Crystal	Space group	Case	Functional	Result
rhombohedral Bi2Se3	R-3m	+3% biaxial strain in the (0001) plane	PBE+D3(BJ)	lowest optical phonon at the zone centre (negative if imaginary) 42.15 cm⁻¹
Lu2AgTl	Fm-3m	-	DFT (PBEsol)	lowest optical phonon at the zone centre (negative if imaginary) 66.50 cm⁻¹
RuLaSi	P4/nmm, #129	ε_biax = -1.5% in the (001) plane	SevenNet-0 (machine-learned potential)	lowest optical phonon at the zone centre (negative if imaginary) 63.53 cm⁻¹
GeSe	-	sheet	DFT (PBEsol)	lowest optical phonon at the zone centre (negative if imaginary) 191.1 cm⁻¹
NbSe2	-	nanosheet, in-plane strain: +2.4%, biaxial	PET-MAD-S 1.6 (machine-learned potential)	lowest optical phonon at the zone centre (negative if imaginary) 105.3 cm⁻¹
C	-	sheet, +2% uniaxial strain in its plane, at right angles to a shortest lattice vector	PET-OMAD-S (machine-learned potential)	lowest optical phonon at the zone centre (negative if imaginary) 879.0 cm⁻¹
TiZrN2	P4/mmm, #123	-	r2SCAN meta-GGA	lowest optical phonon at the zone centre (negative if imaginary) 225.0 cm⁻¹
B2 NiAl	Pm-3m	-2.4% uniaxial strain along [001], other dimensions held	DFT (PBE)	lowest optical phonon at the zone centre (negative if imaginary) 302.7 cm⁻¹
Cu2O	Pn-3m, #224	-	DFT (PBE)	lowest optical phonon at the zone centre (negative if imaginary) 50.19 cm⁻¹
ZrHfN2	P4/mmm, #123	cell parameters taken from HfTiN2	revPBE	lowest optical phonon at the zone centre (negative if imaginary) 184.3 cm⁻¹
GaAuLi2	F-43m, #216	-	DFT (PBE)	lowest optical phonon at the zone centre (negative if imaginary) 124.9 cm⁻¹
MoWS2Se2	P3m1, #156	ε_biax = -1.2% in the (0001) plane	PBE+D3(BJ)	lowest optical phonon at the zone centre (negative if imaginary) 30.71 cm⁻¹; mean electronic relative permittivity 12.95; long-wavelength refractive index (mean over directions) 3.599